crystal, symmetry, case, theory, remark, surface energy σ [J/m^2]
monoclinic P2 Ra2 S6, No. 14, (101) slab, r2SCAN+rVV10, -, 0.38
monoclinic Ir2 Pt1 Ti2 Zn1, No. 12, (100) slab, PBEsol, -, 2.38
C11b NbSi2, No. 139, (102) slab, r²SCAN, -, 1.94
cubic Ir1 Si1 Ti1, No. 216, (331) slab, r²SCAN, -, 1.79
T1-Mo5Si3, -, (210) slab, r²SCAN, -, 2.61
BeB2, P-3m1, (0001) surface, r²SCAN, -, 0.75
monoclinic Sb1 Se3 Yb1, No. 14, (101) slab, r2SCAN+D4, perhaps lowered by a distortion, 0.44
monoclinic Hf5 N10 Y4, No. 8, (001) slab, r²SCAN, -, 1.36
beta-BaZn2P2, -, (105) slab, r²SCAN, -, 0.61
tetragonal Mg1 Pt4 Sn7, No. 121, (110) slab, PBEsol, -, 0.87
tetragonal Co1 Ga1 La1, No. 129, (001) slab, r²SCAN, -, 0.44
tetragonal Be8 Ge15 N32 Pb1 Zn8, No. 81, (111) slab, r²SCAN, may be polar, 2.35
orthorhombic Hg1 La1 Sb1, No. 63, (010) slab, r2SCAN+D4, -, 0.35
Pd2ZnSi, P21, (100) surface, r²SCAN, -, 1.17
β-CuI, No. 164, (10-13) slab, r2SCAN+D4, -, 0.17
KBa7Sb3Te3, R3, (4-3-11) surface, r2SCAN+rVV10, -, 0.59
trigonal Mo3 O8 Zr1, No. 156, (01-11) slab, r²SCAN, perhaps lowered by a distortion, 1.73
orthorhombic Fe1 Ir2 W1, No. 63, (001) slab, r²SCAN, -, 2.64
orthorhombic Ba3 Cu2 Ni1, No. 63, "(010) slab, ISPIN = 1", r²SCAN, -, 0.19
Ca2MgScAlSiS8, P21/m, (001) surface, r²SCAN, -, 0.58
orthorhombic Cu5 K1 Si3, No. 63, (001) slab, PBEsol, -, 0.87
DyCo2In, Pmma, (001) surface, r²SCAN, -, 0.93
Sr8ON4, F-43m, (111) surface, r2SCAN+rVV10, may be polar, 0.74
cubic Zn3 Zr1, No. 221, (311) slab, r²SCAN, perhaps lowered by a distortion, 1.58
tetragonal Cu2 N1 Ni1, No. 123, (102) slab, r²SCAN, -, 0.57
monoclinic Cu1 Mn1 S2, No. 12, "(110) slab, different surface termination", r²SCAN, -, 0.46
triclinic As24 Be1 Mg15 P8 Si15 Sn1, No. 1, (102) slab, r²SCAN, may be polar, 0.80
tetragonal F20 O4 Si1 Te4, No. 82, (301) slab, r2SCAN+rVV10, -, 0.10
monoclinic Co2 Ge1 Si1 Ta2, No. 11, "(013) slab, ISPIN = 1", r²SCAN, -, 2.64
monoclinic Lu1 O4 Y1, No. 8, (11-1) slab, r²SCAN, -, 1.02
rhombohedral Ba7 Nb2 O12, No. 155, (10-10) slab, r²SCAN, -, 0.73
rhombohedral Te1 Zr1, No. 166, (0001) slab, r²SCAN, -, 0.07